Calculations on Mo2Ge in P-31m with LDA (remark: doubtful: it relaxed to a cell whose proportions differ from the given one's by over 8%) yield a formation energy of 0.4 eV atom⁻¹.
With MACE-MPA-0 (machine-learned potential), we obtain for RuAuCaSi₂ in I4̄m2, No. 119 a Voigt–Reuss–Hill shear modulus of 47.19 GPa, an isotropic Young's modulus in the Voigt–Reuss–Hill (VRH) scheme of 124.3 GPa, a c11 of 166.6 GPa, a c12 of 73.67 GPa, a c13 of 90.31 GPa and a c33 of 177.8 GPa.